DFT results

| crystal | case | functional | remark | A_iso(¹¹⁵In) [MHz] | smallest-magnitude principal value of the ¹¹⁵In hyperfine tensor [MHz] | A_mid(¹¹⁵In) (hyperfine principal value of intermediate magnitude) [MHz] | principal value of A(¹¹⁵In) with the largest magnitude [MHz] |
|---|---|---|---|---|---|---|---|
| low-density a-InGaZnO4 (ρ = 5.24 g/cm³) | In atom (neighbours O at 2.14, 2.15, 2.20, 2.20, 2.35 and 2.59 Å; nearest metal Ga at 3.00 Å; 5.25 Å from the defect) at an O vacancy (charge +1; the missing O was bonded to 2 Ga and 1 Zn; nearest metals Ga at 1.7 Å, Ga at 1.8 Å, Zn at 3.3 Å, Ga at 3.9 Å and In at 3.9 Å) | r2SCAN | not checked against measurements; a learned potential made the glass; this method's Ga and In couplings were 30 to 70% too small in two measured radicals; the isotropic part lacks core polarization; this form is never the stable one in HSE06 | 43.0 | 41.5 | 41.7 | 45.8 |